Ti(NMe2)4 adsorbed on bare Pd(111), coverage 0.95 per nm², intact
functional: vdW-DF2
shortest bond from adsorbate N to surface Pd: 2.26 Å